Compound & Symmetry & Case & Method & Result \\
\hline
NdCsTe2 & R-3m, #166 & - & HSE & density 5.26 g/cm³; energy above competing phases -85 meV/atom \\
CaNa2Br4 & I4/mmm, #139 & - & r²SCAN & electronic permittivity by r2SCAN 2.87 \\
Ni2Mg3 & P4/mbm, #127 & (301) surface, spin-paired calculation & r²SCAN & work function 3.65 eV \\
Na2GeSe3 & P21/c, #14 & - & r2SCAN+rVV10 & bulk modulus 20 GPa \\
Ca23ZrW7PoO48 & P-1 & - & r²SCAN & formation energy -3.00 eV per atom \\
NiScEr & Pnma, #62 & (112) surface, spin-paired calculation & r²SCAN & surface energy 1.31 J/m² \\
CrMg2N3 & P-1, #2 & (212) surface & r²SCAN & work function 3.81 eV \\
Hf2PdTe2 & I4/mmm, #139 & - & r2SCAN+rVV10 & formation energy -0.67 eV per atom \\
Be2Si3CN4 & P-4m2, #115 & - & a calculation of effective masses (r2SCAN on HSE06's structure, without spin-orbit coupling) & distance from the electrons' edge to the other spin's 0.00 eV; electrons' distance to the next band at their edge 0.00 eV; holes' least distance to the next band, among the states near their edge 0.00 eV; hole mass in the lightest direction 0.59 mₑ; distance from the holes' edge to the other spin's 0.00 eV; holes' distance to the next band at their edge 0.99 eV \\
InPdTe4 & P-1, #2 & - & r2SCAN+rVV10 & magnetic moment 0.00 μB per atom \\
NbScO4 & Cmcm, #63 & - & r²SCAN & bulk modulus 80 GPa \\
Ac2O3 & Pbcn, #60 & - & r²SCAN & magnetic moment 0.00 μB per atom \\